Q: What does r²SCAN give for Ru2Zn6Ga (C2/m)?
A: The elastic stiffness C44 is 101 GPa, the elastic stiffness C55 is 65.1 GPa, the elastic stiffness C66 is 69.0 GPa, the elastic stiffness C15 is 4.2 GPa, the elastic stiffness C25 is -5.5 GPa and the elastic stiffness C35 is -3.1 GPa.

Q: What does r²SCAN give for FeTi3S6 (R-3)?
A: The elastic stiffness C15 is -6.4 GPa.

Task: estimate the r2SCAN+U result for SrCaNiF6 (P-31c).
Answer: elastic stiffness C11 107 GPa, elastic stiffness C12 60.3 GPa, elastic stiffness C13 55.9 GPa, elastic stiffness C33 67.9 GPa, elastic stiffness C44 39.4 GPa and elastic stiffness C15 8.2 GPa

Q: What does r²SCAN give for Sm3Re2O9 (P-1)?
A: The elastic stiffness C45 is 3.5 GPa, the elastic stiffness C46 is -7.5 GPa and the elastic stiffness C56 is 4.7 GPa.

Task: estimate the r²SCAN result for CuRuO4 (Pnc2).
Answer: elastic stiffness C11 330 GPa, elastic stiffness C12 136 GPa, elastic stiffness C13 134 GPa, elastic stiffness C22 252 GPa, elastic stiffness C23 150 GPa and elastic stiffness C33 311 GPa

Task: estimate the r2SCAN+rVV10 result for Ca3TeSe2 (Immm).
Answer: elastic stiffness C44 25.2 GPa, elastic stiffness C55 47.0 GPa and elastic stiffness C66 26.1 GPa

Task: estimate the r²SCAN result for LaY5Al3 (P-62m).
Answer: elastic stiffness C11 97.5 GPa, elastic stiffness C12 47.7 GPa, elastic stiffness C13 23.7 GPa, elastic stiffness C33 98.0 GPa and elastic stiffness C44 36.1 GPa

Task: estimate the r²SCAN result for MgRuIrSn (F-43m).
Answer: elastic stiffness C11 309 GPa, elastic stiffness C12 128 GPa and elastic stiffness C44 116 GPa

Q: What does r²SCAN give for Ag4Al5 (P-1)?
A: The elastic stiffness C45 is 0.7 GPa, the elastic stiffness C46 is -8.3 GPa and the elastic stiffness C56 is -3.0 GPa.

Q: What does r2SCAN+rVV10 give for C22H19NOSe (P1)?
A: The elastic stiffness C24 is -3.2 GPa, the elastic stiffness C25 is 0.4 GPa, the elastic stiffness C26 is 1.4 GPa, the elastic stiffness C34 is -0.8 GPa, the elastic stiffness C35 is -0.4 GPa and the elastic stiffness C36 is 0.0 GPa.

Q: What does r2SCAN+rVV10 give for alpha-K2Hg3Sn2S8?
A: The elastic stiffness C44 is 10.9 GPa, the elastic stiffness C55 is 11.4 GPa and the elastic stiffness C66 is 11.7 GPa.

Task: estimate the r2SCAN+rVV10 result for BaAg2SnSe2S2 (C2).
Answer: elastic stiffness C11 52.7 GPa, elastic stiffness C12 34.2 GPa, elastic stiffness C13 21.5 GPa, elastic stiffness C22 92.2 GPa, elastic stiffness C23 35.0 GPa and elastic stiffness C33 51.4 GPa

Task: estimate the r²SCAN result for K2NiF4-type rubidium tetrafluorozincate.
Answer: elastic stiffness C11 81.3 GPa, elastic stiffness C12 28.9 GPa, elastic stiffness C13 29.2 GPa, elastic stiffness C33 80.0 GPa, elastic stiffness C44 12.2 GPa and elastic stiffness C66 29.7 GPa

Task: estimate the r²SCAN result for Zn3Al2 (R-3m).
Answer: elastic stiffness C11 120 GPa, elastic stiffness C12 48.8 GPa, elastic stiffness C13 84.8 GPa, elastic stiffness C33 125 GPa, elastic stiffness C44 65.1 GPa and elastic stiffness C14 15.4 GPa

Task: estimate the r2SCAN+rVV10 result for C14H28CoN2O16P4 (P-1).
Answer: elastic stiffness C24 -0.8 GPa, elastic stiffness C25 1.5 GPa, elastic stiffness C26 3.8 GPa, elastic stiffness C34 -8.1 GPa, elastic stiffness C35 0.5 GPa and elastic stiffness C36 0.6 GPa

Task: estimate the r²SCAN result for Y2Ni5B4 (C2/m).
Answer: elastic stiffness C46 -14.6 GPa